## Fe3O4 (space group Fd-3m)
TPSS results
remark: not the ground state
DOS within ~0.4 eV of EF: 0.744 states/eV per atom
degree of spin polarisation around EF: -96.59 %
maximum atom-resolved spin moment: 3.492 μB
experiment: ordered moment = 3.82 μB (single crystal, for Fe, 298 K, A (tetrahedral) site, 1.2% Ti, room temperature uncertain)

## alpha-quartz silica (space group P3₂21), under biaxial strain of -1.5% in the (0001) plane, other dimensions fixed
Tersoff (force field) results
E_strain: 3.132 meV per atom
avg. in-plane stress (+ = tension): -2.545 GPa

## CdB2TiO6 (space group R-3)
PBEsol results
formation enthalpy: -2.44 eV/atom

## InBP₂ (space group P3m1)
MACE-MPA-0 (machine-learned potential) results
Hill-averaged shear modulus GH: 23.44 GPa
E_Hill: 63.30 GPa
c11: 84.01 GPa
c12: 40.84 GPa
c13: 69.57 GPa
c33: 181.8 GPa

## ScSbSeTe2 (space group R3m), -3% biaxial strain in the (0001) plane
PBE+D3(BJ) results
remark: doubtful
DOS within ~0.2 eV of EF: 0.042 states/eV per atom

## Zr3Bi (space group P63/mmc)
r²SCAN results
average volume per atom: 23.0 Å3/atom

## CuPt-ordered GaAlAs₂, ε_[11̄00] = -3%, uniaxial
PET-OMat-S (machine-learned potential) results
frequency of the lowest Γ-point optical mode (negative values denote imaginary frequencies): 61.97 cm^-1

## GeBi2Te4, sheet
PBEsol results
remark: without LO-TO splitting
highest-frequency Γ mode without LO–TO splitting: 181 cm^-1